| Compound | Case | Method | Remark | Initial-state oxygen 1s core-electron binding energy minus its mean value in the film without defects [eV] | Initial-state O 1s core-level binding energy shift relative to the same atom in the defect-free structure [eV] |
|---|---|---|---|---|---|
| amorphous InGaZnO$_{4}$ (a-InGaZnO$_{4}$) | O atom (bonded to 1 In, 1 Ga and 1 Zn; 3.29 Å from the defect) at an O vacancy (charge +2; the missing O was bonded to 1 In, 1 Ga and 2 Zn; nearest metals Zn at 1.9 Å, Ga at 2.4 Å, Zn at 2.5 Å, In at 2.6 Å and Ga at 3.4 Å) | DFT (r2SCAN) | not checked against measurements; a learned potential made the glass; includes a lasting rearrangement of the glass; without the cell's charged background, about 0.2 eV higher per unit of positive charge; with the core hole its sign may differ | 0.18 | 0.00 |